When BaCaTi2O6 in #123 (+1.6% [110] uniaxial strain) is calculated with LDA+U, the theoretical minimum vertical band gap is 2.274 eV.
We ran PBE on PbTiN2 in R-3m (at 8 GPa) and found that its ΔV/V is -4.549 %.
We ran PBE on cubic double perovskite Ba2CdOsO6 and found that its density of states N(E) averaged over approximately E_F ± 0.2 eV is 0.502 states/eV per atom, its spin polarisation in the vicinity of the Fermi level is 98.98 % and its largest on-site spin moment is 0.853 Bohr magnetons.
We ran PBE on CdHgAsCl in P3m1 (at 1.5 GPa) and found that its unit cell dimension a is 4.484 Å, its cell length c is 6.943 Å, its D_calc is 5.815 g/cm3, its mean distance to the closest neighbouring atom is 2.611 Å, its minimum first-shell coordination distance d_min of Hg is 2.523 Å and its maximum distance from Hg to its first-shell neighbors is 2.523 Å.
When InGaAl2P4 in #6 (-1.5% [010] uniaxial strain) is calculated with r²SCAN, the direction-averaged hole mass m_h (harmonic mean) is 0.400 m₀, the E_strained − E_unstrained is 2.042 meV/atom and the tension-positive uniaxial stress is -1.990 GPa.
When CdS in R3m is calculated with PBE, the D_calc is 4.595 g/cm3, the mean distance to the closest neighbouring atom is 2.568 Å, the unit cell dimension a is 4.198 Å, the cell length c is 71.84 Å and the average distance from the Cd site to its 4 nearest neighbors is 2.569 Å. Experiment gives CdS (wurtzite, zincblende) a density of 4.82 g/cm³ (300 K).
We ran HSE06@PBE on GeSn2N4 in #122 and found that its theoretical band-gap energy is 1.39 eV.
When Sb4Se3Te3 in #2 is calculated with PET-OMat-S+D3(BJ) (machine-learned potential), the shear modulus (VRH average) is 18.18 GPa, the polycrystalline Young's modulus (Hill) is 45.73 GPa, the ν_H is 0.257, the polycrystalline P-wave velocity is 2.966 km s⁻¹, the polycrystalline transverse sound velocity is 1.696 km s⁻¹ and the Debye temperature derived from elastic moduli is 182.4 K.